First-principles data

harmonic transition-state theory on rev-vdW-DF2 run on reaction Al(CH3CH(CH2)CH3)* + H* → Al* + CH3CH(CH3)CH3* on Al/Cu-terminated η2-CuAl(001) (axes b < c < a) (remark: this method missed its lab check on barriers; a lower minimum lies just before the saddle) finished: 200 °C forward rate constant per site at unit coverages, log10(k/s⁻¹) = -0.7, 300 °C forward rate constant per site at unit coverages, log10(k/s⁻¹) = 1.7, 400 °C forward rate constant per site at unit coverages, log10(k/s⁻¹) = 3.3
RPBE + harmonic transition-state theory on rescaled r²SCAN geometries and vibrations run on IrO2 (P42/mnm), He migration by the interstitial mechanism, in the fastest direction, along [001], under 1 bar of He, as if the solution stayed dilute and no compound formed (remark: not checked against measurements; rough, as the barrier is comparable to kT) finished: log10 permeability in atoms/(m·s) at 100 °C = -16.1, log10 permeability in atoms/(m·s) at 400 °C = -1.9, log10 permeability in atoms/(m·s) at 800 °C = 4.7
DFT-r2SCAN run on a-InGaZnO (In:Ga:Zn = 1:3:6), O atom (of a hydroxyl; neighbours Zn at 1.97 Å (which has 4 O), Zn at 2.07 Å (4 O), In at 2.34 Å (6 O); H at 0.993 Å; 0.99 Å from the defect) at interstitial H (charge +1; as a hydroxyl; nearest metals Zn at 2.3 Å, Zn at 2.4 Å, Zn at 2.5 Å, Zn at 2.6 Å and In at 2.8 Å) (remark: not checked against measurements; a learned potential made the glass; includes a lasting rearrangement of the glass; without the cell's charged background, about 0.2 eV higher per unit of positive charge; with the core hole its sign may differ) finished: initial-state O 1s core-level binding energy shift relative to the O average in the defect-free film = 0.80 eV, defect-induced initial-state shift in the O 1s binding energy of the same atom = 0.59 eV
HSE06 (partly with r²SCAN force constants) + T-matrix and Boltzmann transport run on GaInZnO4 (R3m, rhombohedral), Fe_Ga defect, modeled as ordered, net defect charge +1 e, 2S = 4, defects at 1 × 10²⁶ m⁻³, scattering by free carriers omitted (remark: the same calculation in r2SCAN missed its lab check on dopants that give free carriers; the defect's scattering is probably a little low; leaves out scattering by the defect's spin or reorientation; the change in the bonds probably reaches beyond the atoms calculated; the real, disordered material conducts heat much less well) finished: κ_L ∥ c at 300 K = 17.4 W/m-K
r²SCAN+rVV10 run on (101) face of α-cristobalite (SiO2) bearing 4.9 single silanols (≡Si–OH) per square nanometre, reaction La-O-H* + AlMe3 → La-O-AlMe2* + CH4 (next cycle's ligand exchange; following O-H* + LaCp3 → O-La(C5H5)2* + CpH and then O-La(C5H5)2* + H2O → O-La(C5H5)(OH)* + CpH and then O-La(C5H5)(OH)* + H2O → O-La(OH)2* + CpH; the grafted La is bonded to two O and two OH of the surface), simulation box cross-sectional area: 1.63 nm2 (remark: the starting surface has a lower form) finished: slab HOMO energy vs. vacuum after reaction (any gas-phase product removed) = -6.36 eV, slab ε_LUMO referenced to the vacuum level (after the step, any evolved gas removed) = -1.32 eV, reaction-induced change in the cell's outward surface dipole, with any gaseous byproduct removed, relative to the surface before the step = 0.06 e Å
RPBE on r²SCAN geometries run on AlOs (Pm-3m, cubic), Rh diffusing by the vacancy mechanism, substitutional on the Os site, paired with V_Os (remark: not checked against measurements) finished: solute–vacancy binding energy (positive = attractive) = 0.12 eV
rev-vdW-DF2 run on solid In2(dmae)2(Me)4, molecular crystal, space group Pna21 finished: mass density = 1.700 g/cc, shortest lattice parameter = 10.226 Å, lattice constant along the cell axis of intermediate length = 11.484 Å, largest of the lattice parameters a, b and c = 15.503 Å, frequency of the lowest optical mode at the Γ point = 7 cm^-1
DFT-r2SCAN run on amorphous In-Ga oxide (In:Ga = 1:5), In atom (bonded to 6 O; 3.80 Å from the defect) at an O vacancy (charge 0; the missing O was bonded to 3 Ga; nearest metals Ga at 1.5 Å, Ga at 2.0 Å, Ga at 2.1 Å, In at 3.5 Å and Ga at 3.7 Å) (remark: not checked against measurements; a learned potential made the glass; with the core hole its sign may differ) finished: initial-state In 1s core-level binding energy shift relative to the In average in the defect-free film = 0.07 eV, defect-induced initial-state shift in the In 1s binding energy of the same atom = 0.01 eV
DFT-HSE06 run on monoclinic ZrO2 (P21/c, monoclinic), O_i defect, net spin moment: 1 μB for charge -1, 0 μB for charge -2 (remark: one charge is never the lowest (negative U); such values missed their lab check) finished: lattice relaxation energy in charge state -1, starting from the relaxed structure of charge state -2 = 1.54 eV, Huang–Rhys factor for lattice relaxation after the charge-state change -2 → -1, evaluated in charge state -1 = 45, effective harmonic phonon energy of the q = -1 potential energy curve in the -1/-2 configuration coordinate diagram = 31 meV, lattice relaxation energy in charge state -2, starting from the relaxed structure of charge state -1 = 1.88 eV, Huang–Rhys factor for lattice relaxation after the charge-state change -1 → -2, evaluated in charge state -2 = 52, effective harmonic phonon energy of the q = -2 potential energy curve in the -1/-2 configuration coordinate diagram = 33 meV
r²SCAN-D4/SMD//B3LYP-D4 run on Ga–O bond cleavage in Ga(OH)2(H2O)-OGa(OH)2(H2O) (Ga2O3 cluster model) by two HF molecules in aqueous solution, 3 more waters included explicitly, 1 mol dm⁻³ etchant with its components already associated, metal first takes up the new ligand (remark: this method missed its lab check; the change with temperature is unreliable; the metal has fewer neighbors than in many solids, so may react far more easily than its film; the metal may hold too few waters; ωB97M-V's barriers on metals are below measured ones; forms with a further bridge, which can be much lower, were left out) finished: log10 of the per-bond transition state theory rate in s⁻¹ at 80 °C with 1 M preformed etchant complex = 7.8
harmonic transition-state theory on RPBE//rev-vdW-DF2 run on reaction Ir(CH2CHCHCH2)(Cp)* + O* → Ir(CH2CHCHCH2)* + cyclo[CH(O)CHCHCHCH]* on Ir(111) precovered with 7.4 O per nm², slab area 1.61 × 10⁻¹⁴ cm² per cell (remark: the barrier may be too high, as the path starts above the reactants' lowest state; the path may rise further; only an estimate, as no saddle converged; may be too fast, as any rise to the separated fragments isn't counted) finished: 200 °C forward rate constant per site at unit coverages, log10(k/s⁻¹) = -14.5, 300 °C forward rate constant per site at unit coverages, log10(k/s⁻¹) = -9.8, 400 °C forward rate constant per site at unit coverages, log10(k/s⁻¹) = -6.5
DFT-HSE06 run on alpha-Al2O3 (R-3c), Ni on Al's site, charge 0, spin 1/2, about C1 symmetry, nucleus: Al with 6 O at 1.84 to 1.98 Å, 3.49 Å from the atom with the most spin (remark: the isotropic part lacks core polarization) finished: isotropic component of the aluminum-27 hyperfine interaction = 3.24 MHz, axial part b of the aluminum-27 hyperfine interaction (A∥ = A_iso + 2b) = 0.78 MHz
r²SCAN+rVV10 run on a-HfO2 surface, F surface density 6.7 nm⁻², ligand transfer F* + AlCl3 → Cl* + AlFCl2, which hands Cl to a top Hf atom (originally bonded to 5 F and 1 O), periodic surface cell, 1.19 nm² in area (remark: one patch of a glass that a learned potential made; the surface is metastable, as it has a lower form) finished: zero-point energy contribution to the adsorption energy prior to reaction = 0.05 eV, ZPVE correction to ΔE_rxn (separated products relative to separated reactants) = 0.00 eV
DFT-r2SCAN run on Ga-Zn-O in the amorphous phase (Ga:Zn at. ratio 1:5), Zn atom (bonded to 4 O; 3.43 Å from the defect) at interstitial H (charge +1; as a hydroxyl; nearest metals Zn at 2.4 Å, Ga at 2.5 Å, Zn at 2.6 Å, Ga at 2.6 Å and Zn at 2.8 Å) (remark: such values missed their lab check; a learned potential made the glass) finished: ⁶⁷Zn NMR quadrupolar coupling parameter C_Q = -24.5 MHz, electric field gradient asymmetry parameter = 0.87
ωB97X-D3(BJ) run on product complex of the gas-phase ligand exchange Rh(hfac)(CO)2 + AlCl3 → RhCl(CO)2 + Al(hfac)Cl2, singlet; hfac: hexafluoroacetylacetonate finished: S − ΣS(free reactants) at 298 K, 1 bar = -170.4 J/(mol K), length of the additional Rh-Cl bond between the two reactants = 2.38 Å, order of the additional rhodium-chlorine bond between the two reacting species from Mayer analysis = 0.50, net charge of the first reactant fragment from Hirshfeld population analysis = 0.12 e
r²SCAN+rVV10 on rev-vdW-DF2 geometries run on bare Ru(0001), ordered monolayer of the carboxylic acid C12H22O2 (R-COOH → RCOO* + ½ H2, R = undec-10-enyl), 3.97 molecules per nm², 1 per cell (remark: this kind of calculation missed its lab check; such changes were mostly too negative) finished: ΔΦ = -1.42 eV
transition-state theory on ωB97M-V//r²SCAN+rVV10 run on clean (110) surface of InAs, reaction AsH3(g) → AsH2* + H* (dissociative adsorption; AsH2 goes to the In atom and H to the As atom) at two bonded surface atoms (bare In and bare As), slab model with a 1.57 nm² lateral cell (remark: r2SCAN+rVV10 missed its lab check on barriers) finished: log10 r (r in s⁻¹ per free site), from the gas phase at 1 Torr and 400 °C = -4.2, log10 r (r in s⁻¹ per free site), from the gas phase at 1 Torr and 550 °C = -2.9, log10 r (r in s⁻¹ per free site), from the gas phase at 1 Torr and 700 °C = -1.9, log10 of the surface reaction rate constant in s⁻¹, starting from the adsorbed state, at 400 °C = 1.5, log10 of the surface reaction rate constant in s⁻¹, starting from the adsorbed state, at 550 °C = 3.5, log10 of the surface reaction rate constant in s⁻¹, starting from the adsorbed state, at 700 °C = 4.8
DFT-HSE06 run on amorphous Al2O3 on bixbyite In2O3(001), added Hf atom (bonded to 6 O at 2.04 to 2.22 Å; 3.7 Å into the bixbyite In2O3 from the interface) at Hf on In's site with added H (charge +2; 3.6 Å into the bixbyite In2O3 from the interface) in a stack (remark: one small model of the interface) finished: ground-state IAO charge of Hf = 1.64 e
DD-RSH-CAM run on rhombohedral Bi2Te3 (R-3m), Hf on Bi's site (remark: a further charge may be stable; this method missed its lab check) finished: most positive stable charge = 1 e, lowest stable defect charge state = 0.00 e
PBE0-D3(BJ)/SMD//B3LYP-D4 run on the aqueous cleavage of the Si-O bond of SiH(GeH3)2-OH (a cluster model of SiGe) by F⁻, 3 further explicit waters, etchant at 1 mol/L, associative path (remark: this method missed its lab check; rough, as its top isn't a saddle) finished: activation free energy at 25 °C (largest rise from the reactants or any earlier minimum) = 90.3 kJ/mol, log10 of the per-bond transition state theory rate in s⁻¹ at 25 °C in 1 M etchant = -3.0
DFT-r2SCAN run on S diffusion along the Σ9 (114)[1-10] symmetric tilt grain boundary in bcc Mo (remark: this method missed its lab check) finished: activation energy for diffusion along [1-10] (including any defect formation energy) = 1.32 eV
DFT-HSE06 run on H_i in a-In-Sn-Zn-O (In:Sn:Zn = 1:1:1), number of atoms: 150, sample index: 4 (remark: a learned potential made the glass; not checked against measurements; the RPA puts such levels lower in energy) finished: conduction band minimum minus the (+1/-1) transition level from the lowest formation energy over sites in each charge state (only the hydride included for -1) = -1.31 eV, energy separation E_C − E_T for the +1/-1 transition between the lowest-energy sites of the two charge states = -0.81 eV
r²SCAN+rVV10 run on β-Si3N4(10-10) surface with 4.5 NH2 groups and 4.5 NH groups per nm², etch step (*N)SiF3 + HF(g) → *NH + SiF4(g) (HF breaking the last Si-N back bond; once the site has reacted with 2 HF; the site also has a dative bond to *NH2), simulation box with 1.32 nm² in-plane area finished: slab HOMO energy vs. vacuum after reaction, with any gas-phase product removed = -4.80 eV, position of the slab's lowest empty electronic level after the step and loss of any gaseous product (vacuum level set to zero) = -0.76 eV, Δμ per cell along the outward normal (final minus initial surface, any gaseous product removed) = 0.22 e Å
DFT-r2SCAN run on AlN(110) (F-43m, cubic), slab thickness 18.5 Å, 1×1 surface unit cell, geometry optimized, interplanar distance at the cut 1.54 Å, mixed Al/N termination on both faces, Al at depth 1.48 Å from the uppermost atom finished: atomic displacement along the outward surface normal from the bulk-truncated position = 0.05 Å, magnitude of the lateral shift from the unrelaxed bulk position = 0.01 Å, Bader effective charge Q = 2.40 e, shortest Al-N interatomic distance = 1.863 Å